We ran r2SCAN on monoclinic BiMnS2Br (space group C2/m, No. 12) (remark: not the ground state) and found that its net spin moment is 1.00 μ_B/atom.
When chromium at the copper position (site 1 of 2) in triclinic PtCuF6 (space group P-1, No. 2) (substituted fraction x = 1/6) is calculated with HSE06 (remark: doubtful: the k-mesh, or the interpolation on it, may be too coarse), the theoretical gap between the highest occupied and lowest unoccupied levels is 0.131 eV.
When monoclinic Cd3O2S(010) (space group Cc, No. 9) (d_slab = 17.0 Å) is calculated with HSEsol, the theoretical minimum direct band gap is 1.404 eV.
When Hf8Zr2C7N (space group P1) (close pair) is calculated with PBEsol, the average DOS within approximately ±0.4 eV of the Fermi level is 0.298 states/eV per atom.
When the (010) surface of Ti5CrN6 (space group C2/m) (13.3 Å film) is calculated with HSE06 (remark: not the ground state), the net spin moment is 0.16 μ_B/atom.
When carbon at the nitrogen position (next to 2 Hf and 4 Sc) in rhombohedral Hf3Sc5N8 (space group R-3m, No. 166) (substituted fraction x = 1/16) is calculated with PBEsol, the substitution energy is 2.47 eV.
When orthorhombic Pb3Se2S (space group Cmcm, No. 63) is calculated with SOGGA, the modulus of rigidity (Hill average) is 23.33 GPa, the Young's modulus E in the Hill approximation is 61.26 GPa, the largest normal-mode wavenumber at the simulation cell's Brillouin-zone center is 186.5 cm^-1, the Poisson's ratio (Hill) is 0.313, the speed of sound (longitudinal, polycrystalline) is 3.232 km/s and the transverse wave speed cT in a polycrystalline solid is 1.687 km/s.
We ran sX-LDA on monoclinic Ga2SSeTe(010) (space group Cc, No. 9) (d_slab = 6.9 Å) and found that its valence band maximum below the vacuum level is 6.00 eV.